Computed values

Compound  Case  Theory  Remark  Result
W/Cu(100) (single W adatom, 0.25 ML O)  -  r²SCAN+rVV10  a lower site may have been missed; the adatom is metastable, as it's lower once it enters or rearranges the surface; the added element's arrangement is assumed  shortest adatom–Cu bond length at the global-minimum site 2.55 Å; height above the topmost atom of the clean surface at the most stable adsorption site 1.04 Å; net atomic charge from Bader analysis at the most stable site 0.33 e; adatom local spin magnetic moment, magnitude, by Hirshfeld analysis at the energetically most favourable site 3.85 Bohr magnetons
the aqueous cleavage of the Si-Si bond of SiF2-Si on an edge of a ten-atom cage cut from silicon and capped with H, as on a (100) face (a cluster model of silicon) by acid hydrolysis with H3O⁺  3 further explicit waters, etchant at 1 mol/L, associative path  ωB97M-V/SMD//B3LYP-D4  this method missed its lab check; rough, as its top isn't a saddle; probably too high, as the hydronium must stay beside the bond  gas-phase electronic contribution to the activation free energy at 25 °C 257.3 kJ/mol; continuum solvation correction ΔΔG_solv to the free-energy barrier at 25 °C -198.4 kJ/mol; zero-point correction to the Gibbs free energy barrier at 25 °C 12.3 kJ/mol; thermal enthalpy component of the free energy barrier at 25 °C -5.5 kJ/mol; −TΔ‡S (25 °C) 65.9 kJ/mol